Calculations on monoclinic Y2ScIn intermetallic [P21/m] with r²SCAN yield a first-neighbor distance r(Sc–In) of 2.98 angstrom and a first-neighbor distance r(Y–In) of 3.15 angstrom. With r²SCAN, we obtain for Ca4Ni3Zn [Pmm2] an atomic volume of 22.9 Å^3/atom.